Computed values

When orthorhombic MoNbO$_4$ (Cmmm, orthorhombic) is calculated with r²SCAN+D3(BJ), the density of states within about 0.2 eV of the Fermi level is 0.566 states/eV per atom. When Li2CdSnSi2 (R3m) is calculated with r2SCAN meta-GGA, the density of states within about 0.2 eV of the Fermi level is 0.127 states/eV per atom.